DFT results

vdW-DF3-opt2 run on orthorhombic Zr₃B₄ (space group #71) finished: N(E) within ~0.4 eV of EF = 0.450 states/eV per atom
DFT-PBEsol run on rutile magnesium fluoride finished: elastic stiffness coefficient c44 = 51.80 GPa, Poisson's ratio (Hill) = 0.280, aggregate compressional wave velocity VP = 7.261 km/s, transverse acoustic velocity vT in polycrystalline form = 4.015 km/s, Debye temperature from elastic constants = 599.1 K [experiment: C44 = 56.5 GPa (single crystal), Poisson's ratio = 0.27, longitudinal speed of sound = 7.4 km/s (rutile, polycrystal), transverse speed of sound = 4.164 km/s (rutile, polycrystal, 298 K, ultrasonic pulse), Debye temperature = 535 K (tetragonal, single crystal)]
DFT-PBEsol run on tetragonal AgCs₅Br₄ (space group #139) finished: bulk modulus = 11 GPa
SOGGA run on (1 0 0) monoclinic HfCu₂S₃ surface (space group #11), thickness t = 12.1 Å finished: ionization energy = 4.85 eV
mBJ run on Na2Li2HfO4 (space group C2/m), neutral Na vacancy, 27-atom cell finished: calculated maximum gap around the Fermi energy = 4.795 eV, calculated energy gap between occupied and unoccupied states = 0.505 eV
v2-sregTM run on monoclinic LaCa₃Sr₂Te₆ (space group #12) finished: N(E) within ~0.4 eV of EF = 0.278 states/eV per atom
PET-OMat-S (machine-learned potential) run on (0 0 1) orthorhombic In₅NiPd₆ surface (space group #71), thickness t = 19.4 Å finished: γ_surf = 0.70 J/m^2
DFT-PBEsol run on ZrTiPd (space group P4/mmm) finished: minimum optical phonon frequency ω_min at the Γ point (imaginary modes negative) = 88.76 cm^-1